Computed values

| compound | symmetry | functional | result |
|---|---|---|---|
| AgCu₂Sn intermetallic | Ama2 | r²SCAN | lattice constant a 4.386 Å; lattice constant b 10.04 Å; lattice constant c 5.740 Å; density 9.297 g/cm³; mean distance to the nearest neighbour 2.665 Å |
| ZrAuGa intermetallic | F4̄3m | PBEsol | energy of formation -0.59 eV per atom |